{"formula": "Sn2SSe", "sg": "R-3m", "case": "R-3m order with 38% unlike pairs", "xc": "LAK", "remark": "doubtful: it includes the strain energy of another functional's geometry", "energy relative to the R-3m order with 12% unlike pairs [meV/atom]": 0.286}